According to RPBE ΔSCF on r2SCAN+rVV10 geometries, a surface W atom (bonded to 10 W, and to N of the adsorbate; 0.1 Å above the adsorbate-free surface's top heavy atom; one of 2 alike) beside intact adsorbed imidazole on pristine tungsten (110) substrate (θ = 0.88 nm⁻²) (remark: its lab check passed, but had no case like this) has a W 4f7/2 core-level binding energy (CLBE, Fermi-level reference, aligned to one measured peak) of 31.31 eV and a ΔBE(W 4f7/2) vs. the substrate peak of -0.08 eV.